Simulation summary

SrAg3Ga2 in P6/mmm, #191 by r2SCAN meta-GGA => nearest-neighbour bond length d(Ag–Ga) 2.73 angstrom, nearest-neighbour bond length d(Sr–Ga) 3.34 angstrom
La5InAl5 in P-6m2, #187 by r2SCAN meta-GGA => Al–Al nearest-neighbor distance 2.73 angstrom, nearest-neighbour bond length d(La–Al) 3.12 angstrom, nearest-neighbour bond length d(La–In) 3.27 angstrom
C14H10Br2N2 in P21/c, #14 by r2SCAN+rVV10 => nearest-neighbour bond length d(C–H) 1.08 angstrom, nearest-neighbour bond length d(C–N) 1.29 angstrom, C–C nearest-neighbor distance 1.38 angstrom, nearest-neighbour bond length d(C–Br) 1.91 angstrom
K4CeBi3S8 in R-3m by r2SCAN+rVV10 => nearest-neighbour bond length d(Bi–S) 2.85 angstrom, nearest-neighbour bond length d(Ce–S) 2.86 angstrom, nearest-neighbour bond length d(K–S) 3.17 angstrom
Cs2TaI5Cl in I4mm, #107 by r2SCAN+rVV10 => nearest-neighbour bond length d(Ta–Cl) 2.35 angstrom, nearest-neighbour bond length d(Ta–I) 2.77 angstrom, nearest-neighbour bond length d(Cs–I) 3.97 angstrom
Hf2Ti3C4 in C2/m, #12 by r2SCAN meta-GGA => nearest-neighbour bond length d(Ti–C) 2.07 angstrom, nearest-neighbour bond length d(Hf–C) 2.18 angstrom
CoNi4Cu5 in C2/m by r2SCAN meta-GGA => nearest-neighbour bond length d(Co–Ni) 2.43 angstrom, nearest-neighbour bond length d(Ni–Cu) 2.46 angstrom, Cu–Cu nearest-neighbor distance 2.47 angstrom
MgCu8Ga3 in P3m1, #156 by r2SCAN meta-GGA => Cu–Cu nearest-neighbor distance 2.37 angstrom, nearest-neighbour bond length d(Cu–Ga) 2.69 angstrom, nearest-neighbour bond length d(Mg–Cu) 2.79 angstrom